Calculated properties

amorphous indium gallium zinc oxide with an atomic ratio of In:Ga:Zn = 2:2:1, In atom (bonded to 5 O; 3.01 Å from the defect) at interstitial H (charge -1; as a hydroxyl; nearest metals Zn at 2.5 Å, In at 2.6 Å, In at 2.6 Å, Zn at 2.9 Å and Ga at 3.0 Å) by r2SCAN (remark: such values missed their lab check, which had only other elements; a learned potential made the glass; metals trap two of the electrons, and in HSE06 such forms are almost never as stable as charge +1; includes a lasting rearrangement of the glass) => ¹¹⁵In quadrupole coupling C_Q (eQV_zz/h) -152 MHz, quadrupolar asymmetry 0.84